DFT results

Q: What does r²SCAN give for monoclinic AgAu$_8$Pd$_2$ (001) in C2/m, No. 12 (12.3 Å thin film)?
A: The calculated bandgap energy is 0.00 eV.

Q: What does r²SCAN+SOC give for hexagonal GaMg$_4$Pt$_2$Si (11$\bar{2}$0) in P$\bar{6}$m2, No. 187 (4.3 Å thin film) (remark: doubtful)?
A: The N(E) within ~0.2 eV of E$_F$ is 0.625 states/eV per atom.

Q: What does HSE give for a neutral Pd vacancy in ZrPd2Sb in P63/mmc (32-atom cell, from the pure elements) (remark: doubtful: it includes the strain energy of another functional's geometry)?
A: The defect formation energy is 1.39 eV.

Q: What does r²SCAN-L give for Sc4N2Se3 in C2/m?
A: The calculated maximum gap around the Fermi energy is 1.527 eV and the calculated highest occupied to lowest unoccupied eigenvalue gap is 1.527 eV.